## the reaction Rh(cod)(Cp)* → Rh(cod)* + (Cp)* on Rh(211) precovered with 7.9 O per nm², 1.78 nm² cell, cod: 1,5-cyclooctadiene
harmonic transition-state theory on optB88-vdW//rev-vdW-DF2 results
remark: the same calculation in rev-vdW-DF2 missed its lab check on clean surfaces' barriers; the surface itself rearranges; the layer rearranges into a higher form than its reference, and a lower one may exist; an adsorbate's ring lies on the surface, and has nearly left its metal; may be too fast, as any rise to the separated fragments isn't counted
log10 of the forward rate constant in s⁻¹ at 200 °C: 13.0
log10 of the forward rate constant in s⁻¹ at 300 °C: 13.1
log10 of the forward rate constant in s⁻¹ at 400 °C: 13.1

## the reaction AlCl3* → AlCl2* + Cl* on Al/Rh-terminated RhAl(110) precovered with 3.0 CH2CHCH2 per nm², 1.01 nm² cell
harmonic transition-state theory on RPBE//rev-vdW-DF2 results
remark: may be too fast, as any rise to the separated fragments isn't counted
log10 of the forward rate constant in s⁻¹ at 200 °C: 3.2
log10 of the forward rate constant in s⁻¹ at 300 °C: 4.9
log10 of the forward rate constant in s⁻¹ at 400 °C: 6.0
common logarithm of the reaction probability per surface collision from the gas phase at 300 °C, layer blocking not included: -5.2